{"formula": "Na2FeO3", "sg": "Cmc21", "case": "+0.5% biaxial strain in the (001) plane", "xc": "PW91", "remark": "doubtful: the gap is so narrow that the bands may be inverted", "hole mass (harmonic mean over directions) [m_e]": 1.805}
{"formula": "ordered MgS0.5Se0.5", "sg": "P3m1", "xc": "PBEsol", "computed band gap [eV]": 2.7}